Simulation summary

compound; space group; system; functional; remark; conduction-band effective mass [m0]
ordered GaTe0.25Se0.75; No. 156; (0001) in-plane biaxial strain of +1%; r2SCAN+rVV10; -; 0.10
YScBN3; No. 44; -; r²SCAN; -; 0.43
ordered Na0.5Li0.5TaO3; No. 146; -; GGA-PBEsol; doubtful; 0.84
ordered MoSe1.75Te0.25; No. 6; (001) in-plane biaxial strain of +4.5%; r2SCAN+rVV10; -; 0.64